Calculated properties

compound	space group	case	method	remark	result
electron-attachment-induced cleavage of vapor-phase CCl₂BrI into neutral CClBrI and the atomic chlorine anion	-	-	B2GP-PLYP-D3(BJ)//ωB97X-D3(BJ)	not checked against measurements	thermochemical threshold energy at 0 K -0.70 eV
freestanding (111)-oriented Hf₀.₅Zr₀.₅O₂ thin film 2 cation layers thick, cut from the ferroelectric orthorhombic Pca2_1 phase	-	c as the polar axis, Hf layers alternating with Zr layers, 45 Å² surface cell with 1 H⁺ bound to the negative side and 1 OH⁻ to the positive side	r²SCAN+rVV10	not checked against measurements	mean bond length in cation layer 1 (counted from the polarization's positive face) 2.138 Å; mean bond length in cation layer 2 (counted from the polarization's positive face) 2.118 Å
H_i in the interfacial region of Si₃N₄ on Si(111)	-	3.3 Å into the amorphous Si3N4 from interface 1, bonded to 1 N at charge +1, bonded to 1 Si at charge -1, Fermi level at the VBM of Si, against H2 molecules	HISS	one site in one model; not checked against measurements	formation energy (charge +1) -0.50 eV; formation energy (charge -1) 2.30 eV
wurtzite ZnO doped with 50% Mg on the cation sites, with the dopants aligned in continuous columns along the c axis	-	Zn₂₄Mg₂₄O₄₈ supercell, zero stress	r²SCAN+rVV10	not checked against measurements	longitudinal sound speed along c at open circuit 7.10 km/s
clean silver (111) surface	-	ordered monolayer of the carboxylic acid C13H26O2 (R-COOH → RCOO* + ½ H2, R = dodecyl), molecules packed at 3.97 per nm², 2 to a cell	rev-vdW-DF2	not checked against measurements	reaction energy per molecule (from the uncoated surface and the gas, negative if favourable) -1.18 eV; reaction energy per area (from the uncoated surface and the gas, negative if favourable) -4.7 eV/nm²; work function of the uncoated surface 4.80 eV
cubic boron arsenide	F4̄3m	phosphorus replacing boron (P_B), uncharged	r²SCAN + T-matrix and Boltzmann transport	this method missed its lab check; rough, as it's largely extrapolated to long waves; rough, as its electronic state depends on the k-points	lattice thermal conductivity at 300 K (1e21 defects/cm³) 22.5 W/(m K)
clean ruthenium (0001) surface	-	ordered monolayer of the carboxylic acid C11H5F17O2 (R-COOH → RCOO* + ½ H2, R = 1H,1H,2H,2H-perfluorodecyl)	optB88-vdW on rev-vdW-DF2 geometries	not checked against measurements; a small difference, which magnifies errors	reaction energy per added molecule (on going from 2.27 to 2.65 per nm², negative if favourable) -3.7 eV; reaction energy per added molecule (on going from 2.65 to 3.17 per nm², negative if favourable) -2.6 eV
4H-silicon carbide	-	fluorine-nitrogen pair (F_C–N_C), 4H polytype, charge -1, spin 1/2, on the hexagonal site of C and the quasi-cubic site of C, about C1 symmetry, nucleus: N with 3 Si at 1.73 to 1.80 Å, part of the defect, 3.96 Å from the atom with the most spin	HSE06	-	isotropic ¹⁴N hyperfine coupling a 0.01 MHz; axial ¹⁴N hyperfine coupling b (A∥ = a + 2b) 0.10 MHz; quadrupole coupling eQVzz/h of ¹⁴N -3.11 MHz; field-gradient asymmetry η 0.09; net spin on the atom (in its Voronoi cell) 0.001 electrons